r2SCAN+rVV10 gives Pr3CuN3 (P4/mmm) a ΔH_f of -1.30 eV atom⁻¹. DFT (r2SCAN) gives tungsten silicide (W2Si) (Fddd, orthorhombic) a ρ_calc of 15.21 g cm⁻³, a decomposition energy (negative if stable) of -1 meV per atom, an E_coh of 7.03 eV atom⁻¹ and a N(E_F) of 0.39 per eV per atom. Boltzmann equation in r2SCAN gives lutetium molybdenum oxide (LuMoO4) (P-1, triclinic) (temperature: 300) a Tr(κ_L)/3 at 300 K from DFT (r2SCAN) and the Boltzmann transport equation of 7.77 W/m·K, a lowest directional κ_L at 300 K (r2SCAN) of 5.58 W/m·K, a lattice thermal conductivity anisotropy ratio κ_max/κ_min at 300 K (BTE, r2SCAN) of 1.76, an average phonon linewidth-to-frequency ratio at 300 K from the Boltzmann transport equation with r2SCAN of 1.60 % and a relative coherence contribution to the lattice thermal conductivity at 300 K (BTE, r2SCAN) of 3.18 %. DFT (r2SCAN) predicts that scandium vanadium rhodium boride (Sc2VRh5B2) (P4/mbm, tetragonal) has a volume of 13.2 Å³ per atom. DFT (r2SCAN) gives lanthanum nickel nitride (La2NiN) (Cmcm, orthorhombic) a rigidity modulus of 36 GPa and a Young's modulus of elasticity of 95 GPa. DFT (r2SCAN) predicts that PbTaS2 (P63/mmc) has an intermediate principal plasma energy normalized to the largest of 1, a solar absorption efficiency of a flat surface of 51 %, a visible light transmission (VLT) at 200 nm film thickness of 0.00 %, a localised surface plasmon Q factor (−ε_1/ε_2) for 555 nm light of 0.00, a reflectance (555 nm) of 37 % and a reflectance contrast between polarisations at 555 nm of 19 points. DFT (r2SCAN) gives a (211) slab of cesium gold fluoride (CsAuF4) (Immm, orthorhombic) a surface formation energy of 0.22 J m-2. DFT (r2SCAN) predicts that the Li-Cu-Al compound Li3Cu2Al3 (R3m, rhombohedral) has a magnetic moment of 0.00 Bohr magnetons per atom.